Computed values

compound, system, functional, remark, result
V_Si close to the interface of Si grown pseudomorphically on Si0.75Ge0.25(001), "7.6 Å into the Si0.75Ge0.25 from interface 1, at a site bonded to 1 Ge + 3 Si", HSE06, one site in one model; a broken-symmetry spin state; this method missed its lab check, "defect transition level (+1/0) above EV of Si0.75Ge0.25 0.02 eV; depth of the (+1/0) level below the Si0.75Ge0.25 conduction band minimum 0.99 eV; energy of the +1/0 charge transition level above the valence-band maximum of silicon 0.18 eV; trap level depth Ec − Et for the +1/0 transition, relative to Ec of silicon 0.80 eV; defect transition level (0/-1) above EV of Si0.75Ge0.25 0.56 eV; depth of the (0/-1) level below the Si0.75Ge0.25 conduction band minimum 0.45 eV"
"near-interfacial silicon vacancy in a SiO2/Si0.75Ge0.25 heterostructure ((001) orientation, Si0.75Ge0.25 strained in plane to match silicon)", "3.5 Å into the Si0.75Ge0.25 from interface 1, at a site bonded to 1 Ge + 3 Si", r2SCAN, one site in one model; one charge is only metastable; the defect moves or rebonds away from this site; a nearby site is lower; a lower state of another sort isn't counted; the same calculation in HSE06 missed its lab check, defect transition level (+2/+1) above EV of Si0.75Ge0.25 -0.09 eV